r²SCAN+U predicts that rhodochrosite (MnCO3) has a per-axis rms displacement of Mn atoms from equilibrium at 298 K of 0.083 Å, a per-axis rms displacement of C atoms from equilibrium at 298 K of 0.077 Å and a per-axis rms displacement of O atoms from equilibrium at 298 K of 0.093 Å.
r²SCAN+rVV10 gives YBiS3 [P21/m] a per-axis rms displacement of Y atoms from equilibrium at 298 K of 0.100 Å, a per-axis rms displacement of Bi atoms from equilibrium at 298 K of 0.107 Å and a per-axis rms displacement of S atoms from equilibrium at 298 K of 0.104 Å.
r²SCAN+rVV10 predicts that cubic TlI has a per-axis rms displacement of Tl atoms from equilibrium at 298 K of 0.208 Å and a per-axis rms displacement of I atoms from equilibrium at 298 K of 0.159 Å.
DFT-r2SCAN predicts that Ag$_{7}$ScF$_{12}$ [R-3] has a per-axis rms displacement of Ag atoms from equilibrium at 298 K of 0.147 Å, a per-axis rms displacement of Sc atoms from equilibrium at 298 K of 0.120 Å and a per-axis rms displacement of F atoms from equilibrium at 298 K of 0.180 Å.